Computed values

According to DFT-HSE06, TaPtAl in F4̄3m has a calculated band-gap energy of 0.90 eV.
At the DFT-PBEsol level, AgCuGa₂O₄ in P6̄m2 shows an average electron effective mass of 0.42 m_0.
According to r2SCAN+SOC, BaZn2Ni in R3m has a density of electronic states g(E) within roughly 0.2 eV on either side of the Fermi level of 0.630 states/eV per atom and a Fermi-surface average of vF of 4.638 10⁵ m/s.
At the DFT-HSE06 level, ordered ZnS₀.₅Se₀.₂₅Te₀.₂₅ in P4mm (remark: doubtful: it includes the strain energy of another functional's geometry) shows a formation energy of -0.53 eV per atom.
At the SevenNet-0 (machine-learned potential) level, ZnSnSe₃ in R3̄ shows a Hill shear modulus of 7.74 GPa, a Hill-averaged Young's modulus of 20.11 GPa, a C11 of 67.71 GPa, a C12 of 30.74 GPa, a C13 of 2.76 GPa and a C33 of 10.28 GPa.
At the DFT (LDA) level, rocksalt strontia in Fm3̄m (under biaxial strain of +1.6% in the (001) plane, other dimensions fixed) shows a lowest optical-branch frequency at the BZ center (negative for an imaginary mode) of 183.8 1/cm, an average high-frequency dielectric constant of 3.854, a directionally averaged long-wavelength refractive index of 1.963 and a refractive index difference ne − no of 0.003. In experiments on unstrained SrO (Fm-3m), the electronic permittivity is 3.3 (square of refractive index). In experiments on unstrained SrO (rock-salt, Fm-3m), the refractive index is 1.88 (at 535 nm).
According to DFT-r2SCAN, Sc₆InAgZn₄ in I4/mmm has a lowest optical-branch frequency at the BZ center (negative for an imaginary mode) of 50.68 1/cm.
According to DFT-PBEsol, Al₃NAs₂ in I4̄m2 (under an applied pressure of 16 GPa) (remark: without LO-TO splitting) has an ω_max(Γ) of 654 1/cm.
At the DFT (LDA) level, Na2LaBiS4 in P2/m shows a formation energy of -1.40 eV per atom.
At the PET-OMat-S (machine-learned potential) level, ScRh₂CuB in P4/mmm shows a lowest optical-branch frequency at the BZ center (negative for an imaginary mode) of 42.88 1/cm.
At the DFT (LDA) level, ordered Sn₀.₅Ge₀.₅Se₂ in P4̄2c shows an average volume per atom of 26.7 Å3/atom.
At the CAM-B3LYP level, Li2MgThTe4 in P2/m shows an average volume per atom of 29.3 Å3/atom.